First-principles data

L12 TiAl3 [Pm-3m], (111) surface, 4.6 Å film
functional: DFT-PBEsol
vacuum work function: 4.43 eV

Ag2Cr2SiS6 [C2/m]
functional: r2SCAN+rVV10
remark: not the ground state; doubtful: it includes the strain energy of another functional's geometry
formation energy per atom: -0.76 eV/atom

Y5NiPb3 [P6_3/mcm, No. 193], Ag_Ni, 1 in 4
functional: DFT-PBEsol
energy of substitution: 0.23 eV

HfSn2Se6 [R-3], sheet, 2 layers
functional: HISS
remark: doubtful: this k-mesh is coarse for a metal
valence band maximum below the vacuum level: 7.04 eV

NiAs-type IrSb, (11-20) surface plane, 6.0 Å film
functional: PET-MAD-S 1.6 (machine-learned potential)
surface energy per unit area: 1.28 J/m2

Zr3Ni4Sb2As2 [Fmm2, No. 42], neutral As_Ni, 33-atom cell, from the pure elements
functional: DFT-r2SCAN
energy of formation: 1.92 eV

Cs2LiCrI6 [P-3m1], Se substituting for I, 1 in 18
functional: HSE06+SOC
remark: doubtful
calculated max. energy gap near E_F: 1.360 eV
calculated HOMO-LUMO gap: 1.360 eV
net spin magnetisation per cell: 8.057 Bohr magnetons
highest spin moment of any atom: 3.259 Bohr magnetons
max. abs. orbital moment on a single atom: 0.090 Bohr magnetons

CaMg2S3 [Immm, No. 71]
functional: PET-OMat-S (machine-learned potential)
remark: without LO-TO splitting
highest phonon wavenumber at q = 0 (without LO–TO splitting): 315 cm^-1

Ge8S3Se4Te [Pm, No. 6], neutral V_Se (site 4 of 4), 32-atom cell
functional: LAK
calculated max. energy gap near E_F: 0.592 eV
calculated HOMO-LUMO gap: 0.592 eV

Ba2TaN3 [C2/c], (001) surface, 19.7 Å film
functional: HSE12s
valence band maximum below the vacuum level: 4.14 eV

YbRu2Si2 [I4/mmm, No. 139], (100) surface plane, 4.1 Å film
functional: DFT-r2SCAN
remark: doubtful
D(E) averaged from about 0.2 eV below to about 0.2 eV above E_F: 1.243 states/eV per atom

Na2BSO4F3 [P-1], Mg substituting for Na (next to 3 F and 3 O), 1 in 8
functional: DFT-HSE06
calculated max. energy gap near E_F: 7.151 eV
calculated HOMO-LUMO gap: 0.000 eV

Nb3MoS7Se [R3m], neutral Se interstitial, 36-atom cell
functional: rVV10
D(E) averaged from about 0.4 eV below to about 0.4 eV above E_F: 0.584 states/eV per atom

MgZn3SSe3 [Cm]
functional: DFT-r2SCAN
formation energy per atom: -1.04 eV/atom

FeTeSe [P2/m, No. 10], Cl_Se, 1 in 8
functional: DFT-PBEsol
remark: doubtful: the smearing may have much effect on the result
DOS spin polarization near E_F: -0.71 %
net spin magnetisation per cell: 0.847 Bohr magnetons
highest spin moment of any atom: 0.298 Bohr magnetons

TaNiGa [P-6m2, No. 187]
functional: DFT-r2SCAN
D(E) averaged from about 0.2 eV below to about 0.2 eV above E_F: 0.725 states/eV per atom
mean magnitude of the group velocity on the Fermi surface: 2.959 10⁵ m/s